| Crystal | Space group | System | Method | Density of electronic states g(E) within roughly 0.2 eV on either side of the Fermi level [states/eV per atom] |
|---|---|---|---|---|
| Ag$_2$Zn$_5$Al | I4/mmm | relaxed from I4/mmm | DFT-PBEsol | 0.314 |
| LaPtGaSi | Cmcm | - | optB88-vdW | 0.431 |